| crystal | symmetry | theory | result |
|---|---|---|---|
| rhombohedral Co10Ba3O17 | No. 166 | r2SCAN+rVV10 | calculated density 6.49 g/cm^3; energy relative to the most stable decomposition products 21 meV/atom; atomization energy per atom 5.21 eV atom⁻¹; density of states at the Fermi energy 0.45 per eV per atom |
| monoclinic PdZr2Ge | No. 11 | r2SCAN+rVV10 | theoretical electronic band gap 0.00 eV |